Calculations on the reaction O-H* + Sb(NMe2)3 → O-Sb(NMe2)2* + HNMe2 (first ligand exchange) on hydroxylated monoclinic HfO2(-111), with 2.3 terminal OH and 2.3 bridging OH per nm² (1.31 nm² cell) with r2SCAN+rVV10 yield a Sb-O internuclear distance across the new bond in the optimized product structure of 1.97 Å.